aluminum (space group Fm-3m), brittle cleavage along a (111) sheet of Mn solutes occupying Al lattice sites, 1 Mn per 4 primitive in-plane unit cells (planar density 3.63 × 10¹⁴ cm⁻²), electrically neutral cell, fracture plane between layers 2.30 Å apart, Mn inside the crystal before fracture | r2SCAN meta-GGA (remark: estimated from the stress that remains) | elongation along the sheet normal: -0.02 Å